Computed values

Q: What does r2SCAN with a full core hole give for an O atom (of a hydroxyl; neighbours Zn at 1.97 Å (which has 4 O), Zn at 2.07 Å (4 O), In at 2.27 Å (5 O); H at 0.969 Å; 0.97 Å from the defect) at interstitial H (charge +1; as a hydroxyl; nearest metals Zn at 2.4 Å, Zn at 2.5 Å, Zn at 2.7 Å, In at 2.8 Å and Zn at 3.0 Å) in indium zinc oxide (amorphous, 1 In per 3 Zn) (broadening width 1 eV, energies corrected to reproduce the experimental peak in ZnO) (remark: not checked against measurements; a learned potential made the glass)?
A: The X-ray absorption cross-section σ at O K-edge peak 1 of 3 is 1.38 Mb, the maximum cross-section σ_max of O K-edge absorption peak 2 of 3 is 1.00 Mb and the O K-edge NEXAFS cross section at the 3rd of 3 maxima is 0.50 Mb.

Q: What does LAK with a full core hole on r2SCAN geometries give for an O atom (neighbours In at 2.10 Å (which has 5 O), In at 2.15 Å (5 O), In at 2.17 Å (6 O), In at 2.18 Å (6 O)) in amorphous In2O3 (defect-free, quenched sample 6, 1 eV broadening, energy scale calibrated to ZnO's measured peak) (remark: not checked against measurements; a learned potential made the glass)?
A: The X-ray absorption cross-section σ at O K-edge peak 1 of 4 is 1.22 Mb, the maximum cross-section σ_max of O K-edge absorption peak 2 of 4 is 0.58 Mb, the O K-edge NEXAFS cross section at the 3rd of 4 maxima is 0.63 Mb and the O K-edge absorption cross section at the 4th of 4 peaks is 0.40 Mb.

Task: estimate the LAK with a full core hole on r2SCAN geometries result for an O atom (neighbours Ga at 1.91 Å (which has 6 O), In at 2.09 Å (5 O), In at 2.23 Å (6 O)) in indium gallium oxide (amorphous, 1 In per 2 Ga) (quenched, defect-free, sample ID 7, 1 eV broadening applied, energy calibrant: measured ZnO peak) (remark: not checked against measurements; a learned potential made the glass).
Answer: X-ray absorption cross-section σ at O K-edge peak 1 of 3 0.90 Mb, maximum cross-section σ_max of O K-edge absorption peak 2 of 3 0.65 Mb and O K-edge NEXAFS cross section at the 3rd of 3 maxima 0.47 Mb

Task: estimate the LAK with a full core hole on r2SCAN geometries result for an O atom (neighbours Ga at 1.83 Å (which has 5 O), Zn at 1.90 Å (4 O), Zn at 1.91 Å (4 O)) in InGaZnO4 in a low-density amorphous state at 5.53 g/cm³ (quenched, defect-free, sample ID 7, 1 eV broadening applied, energy calibrant: measured ZnO peak) (remark: not checked against measurements; a learned potential made the glass).
Answer: X-ray absorption cross-section σ at O K-edge peak 1 of 3 1.01 Mb, maximum cross-section σ_max of O K-edge absorption peak 2 of 3 0.86 Mb and O K-edge NEXAFS cross section at the 3rd of 3 maxima 0.59 Mb

Q: What does r2SCAN with a full core hole give for an O atom (neighbours Zn at 1.98 Å (which has 5 O), In at 2.07 Å (6 O), In at 2.15 Å (7 O), In at 2.28 Å (6 O)) in amorphous 2:1:1 indium-gallium-zinc oxide (quenched, defect-free, sample ID 8, 1 eV broadening applied, energy calibrant: measured ZnO peak) (remark: not checked against measurements; a learned potential made the glass)?
A: The X-ray absorption cross-section σ at O K-edge peak 1 of 2 is 1.15 Mb and the maximum cross-section σ_max of O K-edge absorption peak 2 of 2 is 0.83 Mb.

Q: What does r2SCAN with a full core hole give for an O atom (neighbours Ga at 1.93 Å (which has 5 O), In at 2.05 Å (5 O), In at 2.17 Å (6 O)) in indium gallium oxide (amorphous, 1 In per 1 Ga) (quenched, defect-free, sample ID 7, 1 eV broadening applied, energy calibrant: measured ZnO peak) (remark: not checked against measurements; a learned potential made the glass)?
A: The X-ray absorption cross-section σ at O K-edge peak 1 of 3 is 0.84 Mb, the maximum cross-section σ_max of O K-edge absorption peak 2 of 3 is 0.88 Mb and the O K-edge NEXAFS cross section at the 3rd of 3 maxima is 0.32 Mb.

Q: What does LAK with a full core hole on r2SCAN geometries give for an O atom (neighbours In at 2.10 Å (which has 5 O), In at 2.14 Å (5 O), In at 2.19 Å (5 O); 3.18 Å from the defect) at an O vacancy (charge +2; the missing O was bonded to 3 In; nearest metals In at 2.3 Å, In at 2.5 Å, In at 3.2 Å, In at 3.6 Å and In at 3.7 Å) in indium zinc oxide (amorphous, 5 In per 1 Zn) (broadening width 1 eV, energies corrected to reproduce the experimental peak in ZnO) (remark: not checked against measurements; a learned potential made the glass; includes a lasting rearrangement of the glass)?
A: The O K-edge absorption cross section at the 7th of 7 peaks is 0.41 Mb.

Task: estimate the LAK with a full core hole on r2SCAN geometries result for an O atom (neighbours Ga at 1.83 Å (which has 4 O), Zn at 1.92 Å (3 O), Zn at 1.92 Å (4 O); 2.86 Å from the defect) at an O vacancy (charge 0; the missing O was bonded to 1 Ga and 2 Zn; nearest metals Ga at 1.5 Å, Zn at 1.6 Å, Zn at 1.7 Å, Zn at 3.5 Å and Zn at 3.6 Å) in gallium zinc oxide (amorphous, 1 Ga per 1 Zn) (broadening width 1 eV, energies corrected to reproduce the experimental peak in ZnO) (remark: not checked against measurements; a learned potential made the glass).
Answer: X-ray absorption cross-section σ at O K-edge peak 1 of 4 0.97 Mb, maximum cross-section σ_max of O K-edge absorption peak 2 of 4 0.81 Mb, O K-edge NEXAFS cross section at the 3rd of 4 maxima 0.78 Mb and O K-edge absorption cross section at the 4th of 4 peaks 0.52 Mb

Task: estimate the LAK with a full core hole on r2SCAN geometries result for an O atom (neighbours Ga at 1.82 Å (which has 4 O), Ga at 1.86 Å (4 O), Ga at 2.13 Å (5 O)) in amorphous-phase Ga2O3 (defect-free melt-quenched model 6, after rearrangement to a lower-energy configuration, 1 eV broadening, energies calibrated against the measured peak of ZnO) (remark: not checked against measurements; a learned potential made the glass).
Answer: X-ray absorption cross-section σ at O K-edge peak 1 of 2 1.00 Mb and maximum cross-section σ_max of O K-edge absorption peak 2 of 2 0.72 Mb

Q: What does r2SCAN with half a core hole give for an O atom (neighbours Zn at 1.95 Å (which has 4 O), Zn at 1.99 Å (5 O), Zn at 2.06 Å (5 O), In at 2.16 Å (6 O)) in amorphous 1:1:2 indium-gallium-zinc oxide (quenched, defect-free, sample ID 6, 1 eV broadening applied, energy calibrant: measured ZnO peak) (remark: not checked against measurements; a learned potential made the glass)?
A: The X-ray absorption cross-section σ at O K-edge peak 1 of 4 is 1.13 Mb, the maximum cross-section σ_max of O K-edge absorption peak 2 of 4 is 0.71 Mb, the O K-edge NEXAFS cross section at the 3rd of 4 maxima is 0.80 Mb and the O K-edge absorption cross section at the 4th of 4 peaks is 0.98 Mb.

Q: What does r2SCAN with a full core hole give for an O atom (neighbours Zn at 1.98 Å (which has 4 O), Zn at 2.02 Å (4 O), Zn at 2.10 Å (3 O), Zn at 2.16 Å (4 O), Zn at 2.30 Å (4 O); 2.86 Å from the defect) at an O vacancy (charge 0; the missing O was bonded to 4 Zn; nearest metals Zn at 1.5 Å, Zn at 1.5 Å, Zn at 1.9 Å, Zn at 2.4 Å and Zn at 3.4 Å) in amorphous Ga-Zn oxide (Ga:Zn = 1:5) (1 eV broadening, energy scale calibrated to ZnO's measured peak) (remark: not checked against measurements; a learned potential made the glass)?
A: The X-ray absorption cross-section σ at O K-edge peak 1 of 2 is 0.87 Mb and the maximum cross-section σ_max of O K-edge absorption peak 2 of 2 is 0.94 Mb.

Task: estimate the r2SCAN with half a core hole result for an O atom (neighbours Ga at 1.97 Å (which has 5 O), Ga at 1.99 Å (6 O), In at 2.16 Å (6 O), In at 2.17 Å (6 O)) in amorphous 1:4:1 indium-gallium-zinc oxide (quenched, defect-free, sample ID 4, 1 eV broadening applied, energy calibrant: measured ZnO peak) (remark: not checked against measurements; a learned potential made the glass).
Answer: X-ray absorption cross-section σ at O K-edge peak 1 of 4 0.86 Mb, maximum cross-section σ_max of O K-edge absorption peak 2 of 4 0.77 Mb, O K-edge NEXAFS cross section at the 3rd of 4 maxima 1.00 Mb and O K-edge absorption cross section at the 4th of 4 peaks 0.57 Mb